First-principles data

r²SCAN+rVV10 predicts that a shorted BaTiO3-based FeCAP (P4mm phase, (001) orientation) with Pt(001) electrodes (17 cation planes thick, ending in TiO2, fcc Pt strained to fit the film, abrupt single-domain model, with Hf in place of all the outermost cations at its top interface, polarized toward the top interface, reached by spontaneous reversal from the opposite polarity, planes counted from the interface that the polarization points away from) (remark: not checked against measurements) has a density of states at the Fermi level in cation plane 13 of 0.00045 per eV per cation, a density of states at the Fermi level in cation plane 14 of 0.00015 per eV per cation, a density of states at the Fermi level in cation plane 15 of 0.011 per eV per cation, a density of states at the Fermi level in cation plane 16 of 0.013 per eV per cation and a density of states at the Fermi level in cation plane 17 of 0.074 per eV per cation.